DFT results

B2 IrAl, Ir-site Pd (Pd_Ir), 1 in 16
functional: HSE12
average DOS within approximately ±0.4 eV of the Fermi level: 0.198 states/eV per atom

orthorhombic YNi₃Zn₂ in Cmmm, Y-site Hf (Hf_Y), 1 in 6
functional: TM
average DOS within approximately ±0.4 eV of the Fermi level: 0.643 states/eV per atom

Pd5SnP in P4/mmm, In substituting for Sn, 1 in 4
functional: OFR2
average DOS within approximately ±0.4 eV of the Fermi level: 0.362 states/eV per atom

tetragonal BaPdGeSi₂ in I4mm
functional: r²SCAN
average DOS within approximately ±0.4 eV of the Fermi level: 0.322 states/eV per atom

NiTa₂S₆, neutral S vacancy defect (Vac_S) (next to 1 Ni and 2 Ta) in a sheet, 27-atom cell
functional: HSE06
average DOS within approximately ±0.4 eV of the Fermi level: 0.128 states/eV per atom

tetragonal LaSnBi₂ in P4/mmm, neutral Bi self-interstitial (Biᵢ), 32-atom cell
functional: r²SCAN
average DOS within approximately ±0.4 eV of the Fermi level: 0.487 states/eV per atom

purple gold (AuAl₂), Al-site Zn (Zn_Al), 1 in 16
functional: HSE06
average DOS within approximately ±0.4 eV of the Fermi level: 0.261 states/eV per atom

Fe2Ni7 in P-62m, neutral Fe vacancy, 27-atom cell
functional: PBEsol
average DOS within approximately ±0.4 eV of the Fermi level: 1.143 states/eV per atom
spin polarisation in the vicinity of the Fermi level: -53.58 %
net spin magnetisation per cell: 26.65 Bohr magnetons
largest local magnetic moment (spin contribution): 2.922 Bohr magnetons